DFT results

Formula & Symmetry & System & Functional & Remark & Result \\
\hline
VCo$_4$Ga$_3$ & - & (100) surface slab, roughly 8 Å in thickness, corresponding to a {110} face of the cubic parent & DFT-LDA & - & work function Φ 4.90 eV \\
Cd$_2$SnO$_4$ & C2/m, monoclinic & - & HSE06 hybrid DFT & - & formation energy per atom -1.28 eV atom⁻¹ \\
beta-MgMoO$_4$ & - & Ni replacing Mo (Ni$_{\mathrm{Mo}}$) (site 2 of 2), substituted fraction x = 1/4 & BLYP & doubtful: it includes the strain energy of another functional's geometry & energy of substitution 9.56 eV \\
Ga$_4$Al$_2$PAs$_5$ & R3, rhombohedral & Sb replacing P (Sb$_{\mathrm{P}}$), substituted fraction x = 1/4 & DD-RSH-CAM & - & calculated largest spacing between adjacent energy levels near the Fermi level 1.722 eV; calculated energy gap between occupied and unoccupied states 1.722 eV \\
Mn$_2$Pd$_6$Ag & C2/m, monoclinic & - & PET-OMat-S (machine-learned potential) & not the ground state & isotropic shear modulus μ (Hill approximation) 46.60 GPa; Young's modulus (Voigt–Reuss–Hill average) 124.3 GPa; isotropic Poisson ratio (VRH) 0.333; longitudinal sound velocity v$_l$ (polycrystalline) 4.273 km s⁻¹; transverse sound velocity v$_t$ of the polycrystalline aggregate 2.136 km s⁻¹; elastic-constant Debye temperature T$_D$ 286.3 K \\
MnAl5 & P-62m & (10-10) surface, 16.2 Å film & r2SCAN+rVV10 & - & surface energy per unit area 1.59 J/m^2 \\
CaZrF$_6$ & Cmme, orthorhombic & - & DFT (PBEsol) & - & calculated largest spacing between adjacent energy levels near the Fermi level 6.448 eV; calculated energy gap between occupied and unoccupied states 6.448 eV \\
MnNbO$_4$ & I-4m2, tetragonal & - & AM05 & - & density of states within about 0.2 eV of the Fermi energy 0.222 states/eV per atom; degree of spin polarisation around E$_F$ 73.23 %; largest local magnetic moment (spin contribution) 3.527 μ_B \\
(010) TiNb$_2$Mo$_3$ surface & Cmm2, orthorhombic & d$_{slab}$ = 4.5 Å & HSE06 hybrid DFT & doubtful: it includes the strain energy of another functional's geometry & surface energy per unit area 2.61 J/m^2 \\
TaNbCo5Ni & P4/mmm & neutral Ni vacancy, 32-atom cell & PBEsol+DMFT & - & maximum dynamically screened moment of a d shell in the paramagnetic state 0.258 μ_B; largest instantaneous d-electron local moment 1.728 μ_B \\
(010) BiIn$_3$Se$_6$ surface & P2$_1$/m, monoclinic & d$_{slab}$ = 4.1 Å & HSE06 hybrid DFT & - & VBM depth below vacuum 6.22 eV \\
(100) Cu$_2$In$_2$Sb surface & C2/m, monoclinic & d$_{slab}$ = 4.3 Å & TASK & - & work function Φ 4.54 eV \\
LaAlSe$_2$ & Pmc2$_1$, orthorhombic & - & r2SCAN0 & - & calculated bandgap 1.54 eV \\
Zr$_5$Se$_3$S & Cm, monoclinic & - & MACE-MPA-0 (machine-learned potential) & - & transverse sound velocity v$_t$ of the polycrystalline aggregate 2.532 km s⁻¹; elastic-constant Debye temperature T$_D$ 300.5 K \\
NiCo$_2$Se$_4$ & I4$_1$/amd, tetragonal & - & HSE06 hybrid DFT & - & density of states within about 0.4 eV of the Fermi energy 0.380 states/eV per atom \\
(11-20) Cd$_3$Zn$_2$S$_2$Te$_3$ surface & R3m, rhombohedral & d$_{slab}$ = 4.3 Å & HSE06 hybrid DFT & - & VBM depth below vacuum 6.16 eV \\